{"compound": "methylated a-SiO2 slab modeling SiOCH, bearing 2.8 Si-CH3 groups and 1.4 OH groups per nm²", "system": "bis(cyclopentadienyl)ruthenium adsorbed on a full inhibitor layer of butylphosphonic acid (bound by BuPO3H2 + OH* → PC4H10O3* + H2O; 0.7 per nm²), 1.45 nm² cell", "method": "transition-state theory on r2SCAN+rVV10", "remark": "not checked against measurements; one patch of a glass that a learned potential made; the slab may have a lower form; with estimated vibrations", "molecular desorption activation energy from the local Arrhenius slope at 250 °C [eV]": 0.65, "log10(A_des / s⁻¹) for molecular desorption at 250 °C": 16.3, "lg(k_des/s⁻¹), molecular desorption, T = 150 °C": 8.5, "lg(k_des/s⁻¹), molecular desorption, T = 250 °C": 10.0, "lg(k_des/s⁻¹), molecular desorption, T = 350 °C": 11.0}